Computed values

[hybrid DFT (HSE06)] Al2GaP2As (I4mm): DOS within ~0.2 eV of E_F = 0.312 states/eV per atom
[TASK] Cu-Co-Sn compound CuCo2Sn2 (Pmma), biaxial ε_∥ = -0.8%, (100) plane: net magnetic moment μ = 0.25 μB per atom
[HISS] W-Co-Al compound W3Co2Al3 (P-62m), (11-20) in-plane biaxial strain of +2.4%, no out-of-plane cell relaxation: calculated E_gap = 0.00 eV
[DFT (r2SCAN)] Sc4InGaN2 (P-6m2): formation energy from the elements = -1.36 eV per atom
[GAM] gallium lutetium oxide (GaLuO3) (P2/m): V/N = 19.8 Å³/atom
[DFT (LDA)] Cu3Ga2Sb (P4/mmm): V/N = 14.8 Å³/atom
[DFT (PBEsol)] tetragonal LaOF (P4/nmm): mass per unit volume = 6.123 g cm⁻³, mean nearest-neighbor separation = 2.451 Å, unit cell dimension a = 4.040 Å, unit cell dimension c = 5.778 Å, average La-site bond length (8 nearest neighbors) = 2.489 Å [experimental value: a = 4.091, c = 5.837 Å (γ, tetragonal PbFCl type); LaOF (phase not stated): density = 6.02 g/cm³]
[PET-OMat-S (machine-learned potential)] HfTiMo2Si4 (Pmm2), at 4.5 GPa: V/N = 15.1 Å³/atom